With DFT-PBEsol, we obtain for +1.2%-strained Ga3InAs3P a formation energy with respect to the binary compounds of 28.9 meV/atom. Calculations on MoS2 with 10^18.5 tantalum dopant atoms per cubic centimetre, synthesized at 650 °C with the anion share set to 0.3 with VASP (PBEsol) yield a log10 of the hole concentration in cm⁻³ of 18.02, an acceptor energy level of 0.0980 eV, a log₁₀(solubility/cm⁻³) of 20.79 and a supersaturation expressed as a chemical potential difference of -0.986 eV. Calculations on lithium metaantimonate (#12) with DFT-r2SCAN yield a net magnetic moment μ of 0.00 μB per atom. With our DFT code (PBEsol), we obtain for Si: silicon with 2 C and 1 H added, and 2 Si removed, in charge state +1, structure b93ee3 a ΔE vs. initial structure of -0.26 eV.